Ca-Th-Co compound CaTh₄Co₄ (Pmmn), (001) slab, NSP calculation by r²SCAN+rVV10 → surface energy σ 0.55 J m⁻²
thorium nickel hydride ThNi₂H₂ (P6/mmm), (0001) slab, NSP calculation by r²SCAN+rVV10 → surface energy σ 1.83 J m⁻²
barium nickel silicide BaNiSi₂ (Cmcm), (111) slab, NSP calculation by r²SCAN → surface energy σ 0.66 J m⁻²
lutetium nickel borocarbide(110) surface (I4/mmm), NSP calculation by r²SCAN → surface energy σ 2.03 J m⁻²